First-principles data

Compound  System  Method  Remark  Result
solid C6H18SSi2 (SMILES C[Si](C)(C)S[Si](C)(C)C)  molecular crystal, space group C2/c, 2 formula units per primitive cell  rev-vdW-DF2  this method missed its lab check on differences between like compounds; this functional's sublimation energies depend on the pseudopotentials  static sublimation energy (no vibrations) 80.3 kJ/mol; sublimation enthalpy at 298 K 75.8 kJ/mol; energy to separate the crystal into unrelaxed molecules 84.4 kJ/mol; energy change of a free molecule on relaxing from its shape in the crystal -4.1 kJ/mol
the sublimation Rh2(cod)2Cl2(s) → Rh2(cod)2Cl2(g)  molecular crystal, space group P21/c, 4 formula units per primitive cell  rev-vdW-DF2  this method missed its lab check on differences between like compounds; this functional's sublimation energies depend on the pseudopotentials  static sublimation energy (no vibrations) 135.0 kJ/mol; sublimation enthalpy at 298 K (estimated as the static energy minus 2RT) 130.0 kJ/mol; energy to separate the crystal into unrelaxed molecules 152.9 kJ/mol; energy change of a free molecule on relaxing from its shape in the crystal -17.9 kJ/mol
solid Hf(C16H34N2O2)(OiPr)2 (C16H34N2O2 has SMILES CN(CCN(C)CC([O-])C(C)(C)C)CC([O-])C(C)(C)C)  molecular crystal, sp. gr. P-1, Z(primitive) = 2, assumed isotypic with the Ti analogue  PBE0-D4//rev-vdW-DF2  the same calculation in rev-vdW-DF2 missed its lab check on differences between like compounds  static sublimation energy (no vibrations) 113.0 kJ/mol; sublimation enthalpy at 298 K (estimated as the static energy minus 2RT) 108.0 kJ/mol; D4 dispersion part of the static sublimation energy 134.1 kJ/mol
solid Ru(cod)(C7H5F3) (C7H5F3 has SMILES FC(F)(F)c1ccccc1)  molecular crystal, space group P212121, 4 formula units per primitive cell  r2SCAN+rVV10//rev-vdW-DF2  the same calculation in rev-vdW-DF2 missed its lab check on differences between like compounds  static sublimation energy (no vibrations) 119.6 kJ/mol; sublimation enthalpy at 298 K (estimated as the static energy minus 2RT) 114.7 kJ/mol
SiH3I (solid)  molecular crystal, space group P21/c, Z = 4 in the primitive cell  r2SCAN-D4//rev-vdW-DF2  the same calculation in rev-vdW-DF2 missed its lab check on differences between like compounds  static sublimation energy (no vibrations) 38.7 kJ/mol; sublimation enthalpy at 298 K 34.0 kJ/mol; D4 dispersion part of the static sublimation energy 19.9 kJ/mol
solid Co(tBu-amd)2  molecular crystal, space group Aea2, 2 formula units per primitive cell  PBE0-D4//rev-vdW-DF2  the same calculation in rev-vdW-DF2 missed its lab check on differences between like compounds  static sublimation energy (no vibrations) 104.7 kJ/mol; sublimation enthalpy at 298 K 98.8 kJ/mol; D4 dispersion part of the static sublimation energy 132.9 kJ/mol
solid Hf(C6H10NO2)2(OtBu)2 (C6H10NO2 has SMILES CC([O-])=CC(=O)N(C)C)  molecular crystal, sp. gr. C2/c, Z(primitive) = 2, assumed isotypic with the Ti analogue  r2SCAN+rVV10//rev-vdW-DF2  the same calculation in rev-vdW-DF2 missed its lab check on differences between like compounds  static sublimation energy (no vibrations) 165.3 kJ/mol; sublimation enthalpy at 298 K (estimated as the static energy minus 2RT) 160.3 kJ/mol
solid W(C5H12N2S)(CO)5 (C5H12N2S has SMILES CN(C)C(=S)N(C)C)  molecular crystal, space group P21/c, Z = 4 in the primitive cell  rev-vdW-DF2  this method missed its lab check on differences between like compounds; this functional's sublimation energies depend on the pseudopotentials  static sublimation energy (no vibrations) 134.1 kJ/mol; sublimation enthalpy at 298 K 128.6 kJ/mol; energy to separate the crystal into unrelaxed molecules 139.8 kJ/mol; energy change of a free molecule on relaxing from its shape in the crystal -5.7 kJ/mol
solid Ga(PEt3)Cl3  molecular crystal, space group P21/c, Z = 4 in the primitive cell  r2SCAN-D4//rev-vdW-DF2  the same calculation in rev-vdW-DF2 missed its lab check on differences between like compounds  static sublimation energy (no vibrations) 116.0 kJ/mol; sublimation enthalpy at 298 K (estimated as the static energy minus 2RT) 111.1 kJ/mol; D4 dispersion part of the static sublimation energy 52.9 kJ/mol
solid Dy(iPr-guan)3  molecular crystal, space group P-1, 2 formula units per primitive cell  r2SCAN+rVV10//rev-vdW-DF2  the same calculation in rev-vdW-DF2 missed its lab check on differences between like compounds  static sublimation energy (no vibrations) 159.4 kJ/mol; sublimation enthalpy at 298 K 156.1 kJ/mol
sublimation 1/2 Ga2(C6H14N3)2(Et)4(s) → GaC10H24N3(g)  molecular solid, P-1, 1 f.u. per primitive cell  r2SCAN+rVV10//rev-vdW-DF2  the same calculation in rev-vdW-DF2 missed its lab check on differences between like compounds  static sublimation energy (no vibrations) 197.6 kJ/mol; sublimation enthalpy at 298 K (estimated as the static energy minus 2RT) 192.6 kJ/mol
the sublimation Al2(C7H17N2)2H4(s) → Al2(C7H17N2)2H4(g) (C7H17N2 has SMILES CN(C)CC(C)(C)C[NH-])  molecular crystal, space group P21/c, 2 formula units per primitive cell, hypothetical packing copied from the Ga analogue  PBE0-D4//rev-vdW-DF2  the same calculation in rev-vdW-DF2 missed its lab check on differences between like compounds  static sublimation energy (no vibrations) 80.0 kJ/mol; sublimation enthalpy at 298 K (estimated as the static energy minus 2RT) 75.0 kJ/mol; D4 dispersion part of the static sublimation energy 117.3 kJ/mol
solid C15H30N3O6Sb (SMILES CCN(CC)C(=O)[O][Sb]([O]C(=O)N(CC)CC)[O]C(=O)N(CC)CC)  molecular crystal, space group R-3, Z = 2 in the primitive cell  rev-vdW-DF2  this method missed its lab check on differences between like compounds; this functional's sublimation energies depend on the pseudopotentials  static sublimation energy (no vibrations) 183.8 kJ/mol; sublimation enthalpy at 298 K (estimated as the static energy minus 2RT) 178.8 kJ/mol; energy to separate the crystal into unrelaxed molecules 190.0 kJ/mol; energy change of a free molecule on relaxing from its shape in the crystal -6.2 kJ/mol
solid Mo(C9H14Si)2 (C9H14Si has SMILES C[Si](C)(C)c1ccccc1)  molecular crystal, space group P212121, 4 formula units per primitive cell, hypothetical packing copied from the Cr analogue  r2SCAN+rVV10//rev-vdW-DF2  the same calculation in rev-vdW-DF2 missed its lab check on differences between like compounds  static sublimation energy (no vibrations) 131.0 kJ/mol; sublimation enthalpy at 298 K (estimated as the static energy minus 2RT) 126.1 kJ/mol
solid Gd(C8H17N2)3 (C8H17N2 has SMILES CC[N-]C(C)=NC(C)(C)C)  molecular crystal, space group P21/c, Z = 4 in the primitive cell  r2SCAN+rVV10//rev-vdW-DF2  the same calculation in rev-vdW-DF2 missed its lab check on differences between like compounds  static sublimation energy (no vibrations) 161.9 kJ/mol; sublimation enthalpy at 298 K (estimated as the static energy minus 2RT) 156.9 kJ/mol
solid Rh(C16H27)(C2H4)2 (C16H27 has SMILES Cc1c(C(C)C)c(C(C)C)[c-](C)c1C(C)C)  molecular crystal, space group P21/c, Z = 4 in the primitive cell  r2SCAN-D4//rev-vdW-DF2  the same calculation in rev-vdW-DF2 missed its lab check on differences between like compounds  static sublimation energy (no vibrations) 101.9 kJ/mol; sublimation enthalpy at 298 K (estimated as the static energy minus 2RT) 97.0 kJ/mol; D4 dispersion part of the static sublimation energy 74.8 kJ/mol